Calculated properties

Crystal & Symmetry & Method & Result \\
\hline
Tl$_{2}$Cu$_{3}$(SeO$_{3}$)$_{6}$ & P$\bar{1}$, No. 2 & r²SCAN+U & ⟨V$_{Bader}$⟩(Tl) 15.5 Å^3; ⟨V$_{Bader}$⟩(Cu) 9.9 Å^3; ⟨V$_{Bader}$⟩(Se) 16.6 Å^3; ⟨V$_{Bader}$⟩(O) 14.1 Å^3 \\
InBrF$_{2}$ & C2/m, No. 12 & r²SCAN+rVV10 & ⟨V$_{Bader}$⟩(In) 12.8 Å^3; ⟨V$_{Bader}$⟩(Br) 35.8 Å^3; ⟨V$_{Bader}$⟩(F) 16.6 Å^3 \\
Li2Mn3F8 & P-1 & r²SCAN+U & ⟨V$_{Bader}$⟩(Li) 3.0 Å^3; ⟨V$_{Bader}$⟩(Mn) 10.1 Å^3; ⟨V$_{Bader}$⟩(F) 14.4 Å^3 \\
Co$_{3}$Cr(PO$_{4}$)$_{4}$ & Pm, No. 6 & r²SCAN+U & ⟨V$_{Bader}$⟩(Co) 7.9 Å^3; ⟨V$_{Bader}$⟩(Cr) 8.0 Å^3; ⟨V$_{Bader}$⟩(P) 2.7 Å^3; ⟨V$_{Bader}$⟩(O) 13.9 Å^3 \\
Co$_{5}$Ni$_{3}$ & Cmmm, No. 65 & r2SCAN & ⟨V$_{Bader}$⟩(Co) 10.5 Å^3; ⟨V$_{Bader}$⟩(Ni) 10.8 Å^3 \\
Ni$_{3}$Si & Pmmn, No. 59 & r2SCAN & ⟨V$_{Bader}$⟩(Ni) 10.3 Å^3; ⟨V$_{Bader}$⟩(Si) 10.8 Å^3 \\
Rh$_{2}$SnTe & P2$_{1}$/c, No. 14 & r2SCAN & ⟨V$_{Bader}$⟩(Rh) 17.9 Å^3; ⟨V$_{Bader}$⟩(Sn) 18.4 Å^3; ⟨V$_{Bader}$⟩(Te) 21.3 Å^3 \\
Ba$_{4}$Pd$_{3}$O$_{9}$ & P1, No. 1 & r2SCAN & ⟨V$_{Bader}$⟩(Ba) 23.1 Å^3; ⟨V$_{Bader}$⟩(Pd) 13.0 Å^3; ⟨V$_{Bader}$⟩(O) 13.1 Å^3 \\